Computed values

According to rev-vdW-DF2, the reaction Co(iPr-dad)2* → Co(CH3CH(CH3)NCHCNCH(CH3)CH3)(iPr-dad)* + H* on Co/Si-terminated CoSi(100) precovered with 3.8 I per nm² (1.56 nm² cell, iPr-dad: 1,4-diisopropyl-1,4-diazabutadiene) (remark: this method missed its lab check on clean surfaces' barriers; the search may have missed a lower arrangement of the layer; it binds differently on the clean surface) has a ΔEa,app (covered − clean), with gas-phase reference states of -0.11 eV. At the RPBE//rev-vdW-DF2 level, the reaction AlCl3* → AlCl2* + Cl* on Al/Ir-terminated IrAl(110) precovered with 15.6 Ir per nm² (1.02 nm² cell) (remark: the clean surface's value is doubtful) shows a ΔEa,app (covered − clean), with gas-phase reference states of -0.06 eV. According to r²SCAN+rVV10//rev-vdW-DF2, SiH3N(CH3)2* → N(CH3)2* + SiH3* on Cl-precovered, Si-terminated TaSi2(10-12) (7.9 Cl/nm²) (simulation cell of 1.53 nm² in the surface plane) (remark: the same calculation in rev-vdW-DF2 missed its lab check on clean surfaces' barriers; the layer has a lower arrangement that the search missed; the surface itself rearranges; the layer rearranges into a higher form than its reference, and a lower one may exist; may include a further rebuilding of the surface) has a ΔEa,app (covered − clean), with gas-phase reference states of 1.57 eV. According to rev-vdW-DF2, SiH3Cl* → SiH2Cl* + H* on a NiSi(111) slab (Ni/Si-terminated) with a preadsorbed Cp coverage of 1.9 nm⁻² (simulation cell of 1.54 nm² in the surface plane) (remark: this method missed its lab check on clean surfaces' barriers; the surface itself rearranges; it binds differently on the clean surface; the clean surface's cell may differ in width; the clean surface's value is doubtful) has a ΔEa,app (covered − clean), with gas-phase reference states of -0.07 eV. At the optB88-vdW//rev-vdW-DF2 level, the reaction Ir(cod)(Cp)* → Ir(cod)* + (Cp)* on Ir(211) precovered with 7.7 O per nm² (1.82 nm² cell, cod: 1,5-cyclooctadiene) (remark: the same calculation in rev-vdW-DF2 missed its lab check on clean surfaces' barriers; the clean surface's value is doubtful; the clean surface was searched harder than the layer; DFT didn't follow the whole path; it binds differently on the clean surface) shows a ΔEa,app (covered − clean), with gas-phase reference states of 1.33 eV. At the RPBE//rev-vdW-DF2 level, the reaction Ru(C6H6)(chd)* → Ru(cyclo[CH2CHCHCHCHCH])(C6H6)* + H* on Ru(10-15) precovered with 1.2 chd per nm² (1.69 nm² cell, chd: 1,3-cyclohexadiene) (remark: DFT didn't follow the whole path; the clean surface's value is doubtful) shows a ΔEa,app (covered − clean), with gas-phase reference states of 0.78 eV. According to r²SCAN+rVV10//rev-vdW-DF2, the reaction MoO2(acac)2* → MoO(acac)2* + O* on Mo(321) precovered with 5.4 CO per nm² (1.67 nm² cell, acac: acetylacetonate) (remark: the same calculation in rev-vdW-DF2 missed its lab check on clean surfaces' barriers; the surface itself rearranges; the layer rearranges into a higher form than its reference, and a lower one may exist; the clean surface was searched harder than the layer; it binds differently on the clean surface) has a ΔEa,app (covered − clean), with gas-phase reference states of 2.37 eV. According to RPBE//rev-vdW-DF2, SiHCl3* → SiCl3* + H* on the Si-terminated MnP-type RhSi(011) surface (b < a < c setting) with 12.6 Si nm⁻² preadsorbed (simulation cell of 1.58 nm² in the surface plane) (remark: the search may have missed a lower arrangement of the layer; it binds differently on the clean surface) has a ΔEa,app (covered − clean), with gas-phase reference states of 0.37 eV. According to r²SCAN+rVV10//rev-vdW-DF2, the reaction H2* + Cl* → HCl* + H* on Al/Co-terminated CoAl(110) precovered with 7.7 Cl per nm² (0.91 nm² cell) (remark: the same calculation in rev-vdW-DF2 missed its lab check on clean surfaces' barriers; the energy of spin polarization is rev-vdW-DF2's; DFT didn't follow the whole path; the slab's lower magnetic state isn't used; the clean surface's value is doubtful; it binds differently on the clean surface) has a ΔEa,app (covered − clean), with gas-phase reference states of 0.15 eV. According to RPBE//rev-vdW-DF2, the reaction Ru(acac)2(CO)2* → Ru(acac)(CO)2* + acac* on Al-terminated RuAl(100) precovered with 4.3 C2H5 per nm² (1.61 nm² cell, acac: acetylacetonate) (remark: the clean surface was searched harder than the layer; only an estimate, as no saddle converged; it binds differently on the clean surface; the top lies below the separated reactants or products) has a ΔEa,app (covered − clean), with gas-phase reference states of 2.82 eV. According to optB88-vdW//rev-vdW-DF2, the reaction SiH3N(CH3)2* → SiH2N(CH3)2* + H* on Si-terminated C54-TiSi2(111) precovered with 8.8 Br per nm² (1.36 nm² cell) (remark: the same calculation in rev-vdW-DF2 missed its lab check on clean surfaces' barriers; the layer has a lower arrangement that the search missed; the surface itself rearranges; the search may have missed a lower arrangement of the layer; may include a further rebuilding of the surface; the layer is metastable; it binds differently on the clean surface) has a ΔEa,app (covered − clean), with gas-phase reference states of 1.79 eV. According to optB88-vdW//rev-vdW-DF2, the reaction Ni(acac)2* → Ni(acac)* + acac* on Al/Ni-terminated NiAl(110) precovered with 11.0 H per nm² (1.64 nm² cell, acac: acetylacetonate) (remark: the same calculation in rev-vdW-DF2 missed its lab check on clean surfaces' barriers; the saddle has no imaginary mode on a rigid slab; DFT didn't follow the whole path; the saddle is mainly another motion than the bond's breaking; the clean surface's value is doubtful; it binds differently on the clean surface) has a ΔEa,app (covered − clean), with gas-phase reference states of 0.12 eV. At the r²SCAN+rVV10//rev-vdW-DF2 level, the reaction Ni(CH2CHCH2)2* → Ni(CH2CHCH2)* + CH2CHCH2* on Ni-terminated δ-Ni2Si(100) (axes b < a < c) precovered with 2.9 N(CH3)2 per nm² (1.05 nm² cell) (remark: the same calculation in rev-vdW-DF2 missed its lab check on clean surfaces' barriers; the layer rearranges into a higher form than its reference, and a lower one may exist; the clean surface was searched harder than the layer; DFT didn't follow the whole path; it binds differently on the clean surface) shows a ΔEa,app (covered − clean), with gas-phase reference states of 1.53 eV. According to r²SCAN+rVV10//rev-vdW-DF2, the reaction Rh(EtCp)(cod)* → Rh(cod)* + (EtCp)* on Rh(211) precovered with 7.9 O per nm² (1.78 nm² cell, cod: 1,5-cyclooctadiene) (remark: the same calculation in rev-vdW-DF2 missed its lab check on clean surfaces' barriers; the slab's lower magnetic state isn't used; it binds differently on the clean surface) has a ΔEa,app (covered − clean), with gas-phase reference states of 2.46 eV. According to optB88-vdW//rev-vdW-DF2, I transfer to the surface (AlI3* → AlI2* + I*) on the Al-terminated Al3Ti(110) slab with a preadsorbed Ti layer of 17.9 atoms nm⁻² (simulation cell of 1.4 nm² in the surface plane) (remark: the same calculation in rev-vdW-DF2 missed its lab check on clean surfaces' barriers; the surface itself rearranges; the program warned about an electronic state; the saddle is mainly another motion than the bond's breaking; the clean surface's value is doubtful; further bonds break past the saddle; it binds differently on the clean surface) has a ΔEa,app (covered − clean), with gas-phase reference states of -2.01 eV. At the optB88-vdW//rev-vdW-DF2 level, the reaction TiCl4* → TiCl3* + Cl* on Al-terminated γ-TiAl(110) precovered with 6.6 C2H5 per nm² (simulation cell of 1.37 nm² in the surface plane) (remark: the same calculation in rev-vdW-DF2 missed its lab check on clean surfaces' barriers; the saddle has no imaginary mode on a rigid slab; the surface itself rearranges; the layer rearranges into a higher form than its reference, and a lower one may exist; may include a further rebuilding of the surface; it binds differently on the clean surface) shows a ΔEa,app (covered − clean), with gas-phase reference states of 2.98 eV. According to RPBE//rev-vdW-DF2, the reaction SiH3N(CH3)2* → SiH2N(CH3)2* + H* on Si-terminated tetragonal MoSi2(112) precovered with 8.1 CO per nm² (simulation cell of 1.24 nm² in the surface plane) (remark: the layer has a lower arrangement that the search missed; the surface itself rearranges; counts from the reactant's rearranged layer; the top may be too high, as its layer is in a higher form than the reactant's; may include a further rebuilding of the surface; only an estimate, as no saddle converged; it binds differently on the clean surface) has a ΔEa,app (covered − clean), with gas-phase reference states of 1.05 eV. According to r²SCAN+rVV10//rev-vdW-DF2, the reaction Sc(acac)3* → Sc(acac)2* + acac* on Al/Sc-terminated Al3Sc(111) precovered with 15.3 Al per nm² (2.03 nm² cell, acac: acetylacetonate) (remark: the same calculation in rev-vdW-DF2 missed its lab check on clean surfaces' barriers; the barrier may be far too high, as the path may not begin at the reactant's lowest pose; the surface itself rearranges; DFT didn't follow the whole path; it binds differently on the clean surface) has a ΔEa,app (covered − clean), with gas-phase reference states of 0.98 eV. According to RPBE//rev-vdW-DF2, the reaction SiH3N(CH3)2* → SiH2N(CH3)2* + H* on Si-terminated PtSi(011) (axes b < a < c) precovered with 3.8 N(CH3)2 per nm² (simulation cell of 1.58 nm² in the surface plane) (remark: it binds differently on the clean surface) has a ΔEa,app (covered − clean), with gas-phase reference states of 1.90 eV. According to RPBE//rev-vdW-DF2, the reaction SiHCl3* → SiHCl2* + Cl* on Si-terminated NiSi2(111) precovered with 1.7 PF3 per nm² (1.15 nm² cell) (remark: DFT didn't follow the whole path; it binds differently on the clean surface) has a ΔEa,app (covered − clean), with gas-phase reference states of -0.13 eV. At the RPBE//rev-vdW-DF2 level, H transfer to the surface (Si3H8* → SiH3SiH2SiH2* + H*) on the Si-terminated Mo3Si(110) slab with a preadsorbed O layer of 17.0 atoms nm⁻² (simulation cell of 1.35 nm² in the surface plane) (remark: the layer has a lower arrangement that the search missed; the surface itself rearranges; counts from the reactant's rearranged layer; the top may be too high, as its layer is in a higher form than the reactant's; the search may have missed a lower arrangement of the layer; may include a further rebuilding of the surface; a lower path, on which other bonds change too, may exist; it binds differently on the clean surface) shows a ΔEa,app (covered − clean), with gas-phase reference states of 2.48 eV. According to optB88-vdW//rev-vdW-DF2, the reaction IrCl(CO)3* → IrCl(CO)2* + CO* on Si-terminated IrSi(011) (axes b < a < c) precovered with 3.8 N(CH3)2 per nm² (simulation cell of 1.57 nm² in the surface plane) (remark: the same calculation in rev-vdW-DF2 missed its lab check on clean surfaces' barriers; the saddle has no imaginary mode on a rigid slab; it binds differently on the clean surface; the top lies below the separated reactants or products) has a ΔEa,app (covered − clean), with gas-phase reference states of 0.55 eV. According to rev-vdW-DF2, the step NbCl5* + Si* → NbCl4* + SiCl* on Si-terminated NbSi2(10-12) at a pre-existing Si coverage of 13.7 per nm² (simulation cell of 1.53 nm² in the surface plane) (remark: this method missed its lab check on clean surfaces' barriers; the layer has a lower arrangement that the search missed; the clean surface was searched harder than the layer) has a ΔEa,app (covered − clean), with gas-phase reference states of 0.86 eV. At the rev-vdW-DF2 level, the reaction Si3H8* + Cl* → SiH3SiH2SiH2* + HCl* on Ru/Si-terminated CsCl-type RuSi(110) precovered with 7.2 Cl per nm² (simulation cell of 0.97 nm² in the surface plane) (remark: this method missed its lab check on clean surfaces' barriers; the barrier may be too high, as the path starts above the reactants' lowest state; the layer rearranges into a higher form than its reference, and a lower one may exist; the barrier may be too low, as DFT didn't follow the whole path; the clean surface was searched harder than the layer; it binds differently on the clean surface) shows a ΔEa,app (covered − clean), with gas-phase reference states of 3.45 eV.